DFT results

Within r²SCAN+rVV10, BiGeTe3 [P21/m] is found to have an orbital-resolved DOS at EF for Bi 6s (eV⁻¹ per Bi atom) of 0.044, an orbital-resolved DOS at EF for Bi 6p (eV⁻¹ per Bi atom) of 0.074, an orbital-resolved DOS at EF for Ge 4s (eV⁻¹ per Ge atom) of 0.20, an orbital-resolved DOS at EF for Ge 4p (eV⁻¹ per Ge atom) of 0.11, an orbital-resolved DOS at EF for Te 5s (eV⁻¹ per Te atom) of 0.007 and an orbital-resolved DOS at EF for Te 5p (eV⁻¹ per Te atom) of 0.37. C16H18FNO2 [C2] was studied in r²SCAN+rVV10 shifted to the HSE06 gap, where its photon energy hν at the 1 per micron onset of direct absorption equals 5.11 eV, its calculated absorption onset relative to the band gap equals 0.05 eV, its photon energy hν at the 10 per micron onset of direct absorption equals 5.33 eV, its linear absorption coefficient (direct transitions, 589 nm) equals 0.00 per μm and its ideal solar cell efficiency η (thickness L = 0.5 μm, direct absorption) equals 0.0 %. Within r²SCAN+rVV10, Ba2BrSn [C2/m, No. 12] is found to have a L* value of 64, a CIELAB a* of 2, a colour coordinate b* of -1 and a chroma C* of 2. Cu2GaYZn [Imm2, No. 44] was studied in DFT-r2SCAN, where its incompressibility equals 97 GPa. Within DFT-r2SCAN, InIrRhTi [I-4m2, No. 119] is found to have an ε2^inter(3 eV) of 25 and an ε2^inter(5 eV) of 9.0. CaCu2Zn2 [I4/mmm] was studied in DFT-r2SCAN, where its shear modulus G equals 21.7 GPa, its elastic modulus equals 59.3 GPa, its Poisson's ratio ν equals 0.37, its ρ equals 5.74 g/cm3, its bulk modulus (K) equals 73.1 GPa and its universal anisotropy index (5G_V/GR + KV/KR − 6) equals 0.92. Cu3ScZn9 [C2/m, No. 12] was studied in DFT-r2SCAN, where its scandium 3d occupation number per atom equals 2.3, its mean energy of the filled scandium 3d states measured from the Fermi level equals -1.57 eV, its copper 3d occupation number per atom equals 9.8, its mean energy of the filled copper 3d states measured from the Fermi level equals -3.46 eV, its zinc 3d occupation number per atom equals 10 and its mean energy of the filled zinc 3d states measured from the Fermi level equals -7.63 eV. Rh6Sc5Sn [Immm, No. 71] was studied in DFT-r2SCAN, where its tin 5p occupation number per atom equals 2.9 and its mean energy of the filled tin 5p states measured from the Fermi level equals -4.11 eV. CaNiO4Pd [Imma, No. 74] was studied in r²SCAN+U, where its total magnetic moment per atom equals 0.0 μB per atom. Within DFT-r2SCAN, Ca2VIr3 [P63/mmc] is found to have a free-carrier plasma frequency of 3.67 eV, a root-mean-square Fermi velocity of 3.89 ×10⁵ m/s, a resistivity–mean free path product (ρλ) of 16.7 ×10⁻¹⁶ Ω m², a smallest principal plasma frequency of 3.35 eV, a maximum Drude plasma frequency of 4.24 eV and a ρ × λ (best axis) of 14.1 ×10⁻¹⁶ Ω m². Within r²SCAN+rVV10, Co(NH3)6(SeCN)Cl2 [C2/m] is found to have an energy separation ΔE to the next valence band of 0.01 eV. BiSn2Te3 [Immm, No. 71] was studied in r²SCAN+rVV10, where its average Bader volume per Bi atom equals 29.3 Å³, its average Bader volume per Sn atom equals 26.4 Å³ and its average Bader volume per Te atom equals 36.7 Å³. Within DFT-r2SCAN, Al5Mn [P-62m, No. 189] is found to have a formation energy from the elements of -0.1 eV/atom. Pr3Sn [Pm-3m] was studied in DFT-r2SCAN, where its ε1 at 633 nm equals -9.2 and its imaginary part of the dielectric constant at a wavelength of 633 nm equals 18. Hf3Zn2Al3 [Cmcm] was studied in DFT-r2SCAN, where its atomic volume equals 17 Å3/atom. FrAsBrF3 [C2/m] was studied in DFT-r2SCAN, where its energy separation ΔE to the next valence band equals 0.23 eV.